Calculations on RbAlSe₂O₈ [P-3m1, no. 164] with HSE06 yield a calculated band gap of 5.1 eV.
Calculations on Ba2Li6In [P-3m1] (+3% uniaxial strain along [0001]) with HSE06 yield a calculated band gap of 0.0 eV.
With SCAN0, we obtain for Pb3HfMn2O9 [P-3m1] a calculated band gap of 3.5 eV.
Calculations on Zr₄Ir₄Si₃Ge [Pm, no. 6] (-1.5% uniaxial strain parallel to [100]) with HISS yield a calculated band gap of 0.0 eV.